When CSi$_3$ [No. 115] is calculated with PET-MAD-S 1.6 (machine-learned potential), the mean atomic volume is 14 Å³/atom.

When CuInTe2 [I-42d] is calculated with PBE+D3(BJ) (remark: doubtful), the VRH shear modulus G is 19.02 GPa, the Hill Young's modulus E$_H$ is 50.64 GPa, the elastic stiffness coefficient c$_{11}$ is 65.81 GPa, the elastic stiffness coefficient c$_{12}$ is 42.84 GPa, the elastic stiffness coefficient c$_{13}$ is 42.06 GPa and the elastic stiffness coefficient c$_{33}$ is 64.89 GPa. In the lab, CuInTe2 (I-42d) shows a Young's modulus of 64 GPa (chalcopyrite, ultrasound).

We ran revPBE on a 2D sheet of ordered MoTe$_{1.5}$Se$_{0.5}$ (remark: doubtful) and found that its work function is 4.2 eV.

We ran PET-OMat-S (machine-learned potential) on a neutral N vacancy defect (Vac$_\text{N}$) (site 1 of 4) in Hf$_2$ZrTiN$_4$ [No. 25] (32-atom supercell, referenced to the pure elements) and found that its formation energy E$_f$ is 3.6 eV.

We ran PBE on MgGeO3 [C2/m] and found that its ΔH$_f$ is -2.0 eV atom⁻¹. Measurements on MgGeO3 (phase not stated) find a formation enthalpy of -1208.3 kJ/mol (298 K).

We ran r²SCAN on a neutral Si vacancy defect (Vac$_\text{Si}$) (site 5 of 10) in TiCoPd$_3$Si$_{10}$ [No. 8] (45-atom supercell, referenced to the pure elements) (remark: doubtful: it includes the strain energy of another functional's geometry) and found that its formation energy E$_f$ is 2.2 eV.

We ran HSE06@PBE on C(111) surface [No. 227] (H-capped slab of thickness 14.4 Å) and found that its conduction band minimum below the vacuum level is 0.7 eV.

We ran PW91 on FeSi-type OsSi(001) surface [No. 198] (7.1-Å-thick slab) (remark: doubtful: it includes the strain energy of another functional's geometry) and found that its surface energy γ is 2.4 J/m^2.

When Ga4Sb3Bi [P-4m2] is calculated with PBE+D3(BJ), the calculated E$_{LUMO}$ − E$_{HOMO}$ is 0.000 eV.

When a 2D sheet of Sb$_2$SeTe$_2$ is calculated with PBEsol (remark: doubtful), the conduction band minimum below the vacuum level is 4.7 eV.

We ran HSE06 on Pb$_6$S$_5$Se(100) surface [No. 12] (12.8-Å-thick slab) and found that its ionisation energy is 4.9 eV.

We ran r²SCAN on ZnCdCu$_2$F$_8$ [No. 97] and found that its highest spin magnetic moment among all atomic sites is 0.769 Bohr magnetons.